{"formula": "Fe3Co2Mn", "sg": "Cmmm", "xc": "revPBE", "computed bandgap energy [eV]": 0.00}
{"formula": "PtTe2", "case": "2D form, in-plane εxx = εyy = +1%", "xc": "HSE06@PBE", "computed bandgap energy [eV]": 1.11}
{"formula": "wurtzite ZnSe", "sg": "P6_3mc, hexagonal", "xc": "HSE06@PBE", "computed bandgap energy [eV]": 2.41, "experimental value": "band gap = 2.8 eV (wurtzite)"}
{"formula": "Ga2AlIn3P6", "sg": "P31m, trigonal", "case": "(0001) plane strained biaxially by -2%", "xc": "HSE06@PBE", "computed bandgap energy [eV]": 1.81}
{"formula": "Bi2CoO6", "sg": "P4_2/mnm, tetragonal", "case": "constrained to the CoSb2O6 lattice", "xc": "GGA-PBE", "computed bandgap energy [eV]": 0.00}
{"formula": "CdAlInTe4", "sg": "I-4", "xc": "HSE06@PBE", "computed bandgap energy [eV]": 1.86}
{"formula": "BiTaK2O6", "sg": "Fm-3m, cubic", "xc": "GGA-PBE", "computed bandgap energy [eV]": 0.28}
{"formula": "HfWSTe3", "sg": "P-3m1, trigonal", "xc": "r²SCAN", "computed bandgap energy [eV]": 0.00}
{"formula": "ScAl3N4", "sg": "P-43m", "xc": "HSE", "computed bandgap energy [eV]": 4.44}
{"formula": "Ga2LiNaSe4", "sg": "C222_1, orthorhombic", "case": "uniaxial [010] strain of +1.5%", "xc": "r²SCAN+D3(BJ)-ATM", "computed bandgap energy [eV]": 2.42}
{"formula": "ordered Si0.5Ge0.5", "sg": "P6_3/mmc, hexagonal", "case": "uniaxial [11-20] strain of -2.4%", "xc": "PBE0@PBE", "computed bandgap energy [eV]": 1.33, "experimental value": "Si0.5Ge0.5 (alloy, amorphous): optical gap = 1.45 eV (film, hydrogenated a-Si,Ge:H, about 50 at.% Ge, glow discharge, Tauc plot)"}
{"formula": "ordered Mg0.5Zn0.5O", "sg": "P3m1, trigonal", "xc": "GGA-PBEsol", "computed bandgap energy [eV]": 1.50, "experimental value": "Mg0.5Zn0.5O (alloy): band gap = 4.5 eV (film)"}
{"formula": "Ni2Pt2GeSi", "sg": "Cm, monoclinic", "case": "constrained to the Pt2Pd2GeSi lattice", "xc": "LDA", "computed bandgap energy [eV]": 0.00}
{"formula": "AlB5As6", "sg": "P-6m2, hexagonal", "xc": "PBE+D3(BJ)", "computed bandgap energy [eV]": 0.50}
{"formula": "SiO2", "sg": "Pccn, orthorhombic", "xc": "GGA-PBEsol", "computed bandgap energy [eV]": 5.59, "experimental value": "SiO2 (quartz, P3121): band gap = 9.0 eV (approximate)"}
{"formula": "GeZrO3", "sg": "P4mm, tetragonal", "xc": "GGA-PBEsol", "computed bandgap energy [eV]": 1.39}